Task: estimate the PBE0-D3(BJ) result for gaseous ScCp2(NMe2).
Answer: shortest Sc-C distance (centre to ligand) 2.473 Å, longest Sc-C distance (centre to ligand) 2.505 Å, Sc-N distance (centre to ligand) 2.038 Å, intrinsic atomic orbital charge on the central Sc 1.30 e and Bader charge on the central Sc 1.86 e

Task: estimate the ωB97X-D3(BJ) result for gaseous ScMe3⁺ (doublet, cation of: trimethylscandium).
Answer: shortest Sc-C distance (center to ligand) 2.096 Å, longest Sc-C distance (center to ligand) 2.510 Å, smallest C-Sc-C angle 105 degrees and largest C-Sc-C angle 107 degrees

Q: What does PBE0-D3(BJ) give for gaseous Sc(allyl)3?
A: The shortest Sc-C distance (centre to ligand) is 2.353 Å, the longest Sc-C distance (centre to ligand) is 2.443 Å, the intrinsic atomic orbital charge on the central Sc is 1.35 e and the Bader charge on the central Sc is 1.81 e.

Task: estimate the ωB97X-D3(BJ) result for gaseous ScCp⁺ (doublet, cation of: (cyclopentadienyl)scandium).
Answer: shortest Sc-C distance (center to ligand) 2.322 Å and longest Sc-C distance (center to ligand) 2.399 Å